1. MgTa2N4 in Cmcm, #63: DFT-r2SCAN bulk modulus 218 GPa
2. MgAl2Te4 in R-3m, #166: r²SCAN+rVV10 bulk modulus 29 GPa
3. BaAg2Al3 in P6/mmm: DFT-r2SCAN bulk modulus 68 GPa
4. ScHf8TiN12 in P2/m, #10: DFT-r2SCAN bulk modulus 225 GPa
5. Sc4AsSe3 in I4/mmm: r²SCAN+rVV10 bulk modulus 91 GPa
6. NaGaSiO4 in P63: DFT-r2SCAN bulk modulus 54 GPa
7. K16Sr2Mg9NF35 in Imm2, #44: r²SCAN+rVV10 bulk modulus 58 GPa
8. Sb3TeSe3 in I-43m, #217: r²SCAN+rVV10 bulk modulus 32 GPa